compound	space group	system	functional	remark	formation energy [eV]
Ga2Cu5Mg	P4/mmm	neutral Cu-site vacancy (V_Cu) (14-fold site), 32 atoms per supercell, pure elements as reference	DFT (r2SCAN)	-	0.35
Ge2Bi2STe4	R3m	neutral Ge vacancy (next to 3 Te), 36-atom cell, from the pure elements	r2SCAN+rVV10	-	0.67
CrF5 (chromium(V) fluoride)	C2/c	neutral Cu interstitial (Cu_i), chromium-rich, 36 atoms/cell	rVV10	-	-2.86
GaIrFe	P-62m	neutral Ir on the Ga site (Ir_Ga), 27 atoms per supercell, pure elements as reference	r2SCAN+rVV10	doubtful: it includes the strain energy of another functional's geometry	1.02
Mo15Nb	Pm-3m	neutral Nb on the Mo site (Nb_Mo) (site 2 of 4), molybdenum-rich, 32 atoms/cell	DFT (r2SCAN)	-	0.02
In3Ir5	Cmmm	neutral Ir-site vacancy (V_Ir) (site 1 of 3), indium-rich, 32 atoms/cell	hybrid DFT (HSE06)	doubtful: it includes the strain energy of another functional's geometry	0.88
Bi5Sb7	Cm	neutral Sb-site vacancy (V_Sb) (site 1 of 5), bismuth-rich, 36 atoms/cell	MS0	doubtful: it includes the strain energy of another functional's geometry	1.37
Ta3HfC2	P63/mmc	neutral O interstitial (O_i), 48 atoms per supercell, pure elements as reference	vdW-DF	doubtful: it includes the strain energy of another functional's geometry	-4.52